Simulation summary

[RPBE on r²SCAN geometries] TiAl3 (titanium trialuminide) (space group I4/mmm), tungsten diffusing by the vacancy mechanism, from substitutional W on the Al sublattice plus an Al vacancy, the most stable pair having W on an Ti site (remark: not checked against measurements; a lower, disordered structure isn't counted; an upper bound; activation energies built on it missed their lab check): Em in the (001) plane = 1.40 eV, upper limit on the migration energy for diffusion in all three dimensions = 2.03 eV, E_saddle,max (solute hops) − E_min (solute–vacancy pair) = 1.37 eV
[B3LYP-D4/C-PCM] TS3 for Br2 oxidation of the Al–As bond in Al(OH)2(H2O)–AsH2, an AlAs cluster model, in aqueous solution, 3 further explicit waters, etchant at 1 mol/L, multistep oxidation; at this point: Al-As breaks: d(Al–As) for the bond to the leaving group = 2.860 angstrom, magnitude of the imaginary vibrational frequency = 48 1/cm
[HSE06 ΔSCF on r²SCAN geometries] α-quartz silicon(IV) oxide (space group P3221), potassium–gallium complex (K_i–Ga_Si), charge 0, atom: K with 8 O at 2.38 to 3.09 Å, 1 Ga at 2.98 Å and 1 Si at 2.98 Å, part of the defect (remark: such values missed their lab check, which had only other elements): ΔEB(K 2p) relative to K_i (q = +1) = -1.08 eV
[r²SCAN+rVV10//rev-vdW-DF2] splitting of surface-bound BH into adsorbed boron and hydrogen atoms on Pt(111) (remark: the same calculation in rev-vdW-DF2 missed its lab check): activation energy from the adsorbed reactant = 0.39 eV